Calculated properties

Compound; System; Method; Remark; Result
TiN(111), with a full layer of O in the places of the next N, and H on one O in three, carrying the product of O-H* + CoCp2 → O-Co(C5H5)* + CpH; reaction Co(C5H5)* + H2 → CoH(C5H5)* + H* (with that H on an atom that held the fragment), 0.93 nm² slab cell, gas phase at 10 Pa; transition-state theory on r²SCAN+rVV10; "not checked against measurements; the precursor's own reaction is doubtful; the product can fall back, so it assumes a further step that takes 1 s; the reference surface isn't in its lowest form; with estimated vibrations"; "log10 of the net rate per site in s⁻¹ at 150 °C, ignoring competing reactions -15.1; log10 of the net rate per site in s⁻¹ at 250 °C, ignoring competing reactions -14.5; log10 of the net rate per site in s⁻¹ at 350 °C, ignoring competing reactions -14.1; log10 of the net rate per site in s⁻¹ at 450 °C, ignoring competing reactions -13.9"
bare (111) face of copper; "reaction TiI4 → TiI3* + I* at a full inhibitor layer of butanethiol (bound by BuSH → C4H9S* + ½ H2; 6.1 per nm²), 1.48 nm² slab cell, gas phase at 10 Pa"; transition-state theory on optB88-vdW//r²SCAN+rVV10; "not checked against measurements; a surface atom is drawn up, over an unknown barrier; from a constrained structure, not a true saddle; its electronic state is in doubt; the final products' energy is unknown; with estimated vibrations"; "log10 of the net rate per site in s⁻¹ at 250 °C, ignoring competing reactions -21.0; log10 of the net rate per site in s⁻¹ at 400 °C, ignoring competing reactions -16.4; log10 of the net rate per site in s⁻¹ at 550 °C, ignoring competing reactions -13.5"
bare (110) face of tungsten; "reaction HfCl4 → HfCl3* + Cl* at a full inhibitor layer of phenylphosphonic acid (bound by PhPO3H2 → PC6H6O3* + ½ H2; 2.0 per nm²), less one molecule per cell,, 1.48 nm² slab cell, gas phase at 10 Pa"; transition-state theory on optB88-vdW//r²SCAN+rVV10; "not checked against measurements; other bonds change too; with estimated vibrations"; "log10 of the net rate per site in s⁻¹ at 150 °C, ignoring competing reactions 4.0; log10 of the net rate per site in s⁻¹ at 250 °C, ignoring competing reactions 3.5; log10 of the net rate per site in s⁻¹ at 350 °C, ignoring competing reactions 3.1"
hydroxylated m-HfO2(-111) (2.3 terminal OH/nm², 2.3 bridging OH/nm²); "reaction O-H* + MoO2Cl2 → O-MoO2Cl* + HCl at a full inhibitor layer of (dimethylamino)trimethylsilane (bound by SiMe3(NMe2) + H* → SiC3H9* + C2H7N; 3.1 per nm²), 1.31 nm² slab cell, gas phase at 10 Pa"; transition-state theory on HSE06-D3(BJ)//r²SCAN+rVV10; "not checked against measurements; from a constrained structure, not a true saddle; the products lie above the transition state; with estimated vibrations"; "log10 of the net rate per site in s⁻¹ at 250 °C, ignoring competing reactions -11.3; log10 of the net rate per site in s⁻¹ at 400 °C, ignoring competing reactions -8.8; log10 of the net rate per site in s⁻¹ at 550 °C, ignoring competing reactions -7.2"
methylated a-SiO2 representing SiOCH, with surface densities of 2.8 nm⁻² for Si-CH3 and 1.4 nm⁻² for OH; "reaction O-H* + Ru(EtCp)2 → O-Ru(EtCp)* + EtCpH (Ru(EtCp)2 = bis(ethylcyclopentadienyl)ruthenium) at a full inhibitor layer of (3-aminopropyl)triethoxysilane (bound by APTES + H* → SiC7H18NO2* + C2H6O; 0.7 per nm²), 1.45 nm² slab cell, gas phase at 10 Pa"; transition-state theory on r²SCAN+rVV10; "not checked against measurements; one patch of a glass that a learned potential made; the slab may have a lower form; with estimated vibrations"; "log10 of the net rate per site in s⁻¹ at 150 °C, ignoring competing reactions -26.9; log10 of the net rate per site in s⁻¹ at 250 °C, ignoring competing reactions -21.0; log10 of the net rate per site in s⁻¹ at 350 °C, ignoring competing reactions -17.1"
bare (0001) face of ruthenium; "reaction [CH2O3S]H* + RuO4 → [CH2O3S]ORuO2(OH)* at a full inhibitor layer of methanesulfonic acid (bound by MeSO3H → CH3SO3* + ½ H2; 5.7 per nm²), 1.57 nm² slab cell, gas phase at 10 Pa"; transition-state theory on optB88-vdW//r²SCAN+rVV10; "not checked against measurements; each molecule is taken to wait as the bound ion; the adsorbed precursor is ionized, so this holds only at about one per cell; with estimated vibrations"; log10 of the net rate per site in s⁻¹ at 350 °C, ignoring competing reactions -0.9